First-principles data

We ran r2SCAN on Mg_Si at the (112)[1-10] symmetric tilt grain boundary in C11b MoSi2 (most compressed Si substitutional site, solute coverage 1/0.82 nm⁻²) (remark: not checked against measurements) and found that its E_seg vs. substitutional solute in bulk MoSi2 (E_seg < 0: segregation favored) is 0.03 eV.